Simulation summary

With r2SCAN+rVV10, we obtain for the etch step HF(g) → F (on 1 Ge) + H (on 1 O) (HF splitting its H-F bond, starting over Ge and O) on bare (110) surface of rutile GeO2 (A_cell = 1.07 nm²) (remark: not checked against measurements; no saddle was found; sensitive to the slab's thickness) an activation energy barrier with the start of the path taken as zero of 0.00 eV. Calculations on the reaction SiH3(NiPr2) → SiH3* + NiPr2* (dissociative adsorption) on bare anatase TiO2(101) (1.16 nm² cell) with r2SCAN+rVV10 (remark: this method missed its lab check on barriers) yield a transition-state energy above the adsorbed reactants of 0.61 eV, a transition-state energy relative to the separated reactants of -0.29 eV, an activation barrier for the reverse reaction of 0.76 eV and an effective barrier (largest climb from any state to a later one along the reaction path) of 0.61 eV. With r2SCAN+rVV10, we obtain for the reaction Sb(CH3)3(g) → Sb(CH3)2* + CH3* (dissociative adsorption) at the two atoms of one dimer (bare Ge and bare Ge) on otherwise H-terminated Ge(001)-(2×1) (in-plane supercell area 2.56 nm²) (remark: this method missed its lab check on barriers; one fragment hasn't reached its own site) a transition-state energy relative to the adsorbed state of 1.60 eV and a transition-state energy relative to the separated reactants of 0.17 eV. With HSE06-D3(BJ)//r2SCAN+rVV10, we obtain for the reaction B(C2H5)3(g) + NH2* → NH(B(C2H5)2)* + C2H6(g) (exchange with a surface group; the two bonds swap partners) at a surface Ga atom on otherwise clean GaN(10-10) surface (neighbouring N site occupied by H, cell area 1.32 nm²) (remark: not checked against measurements) an energy barrier measured from an intermediate of 1.25 eV, a transition-state energy relative to the separated reactants of -0.95 eV and an energy barrier of the reverse surface reaction, from adsorbed products of 1.26 eV.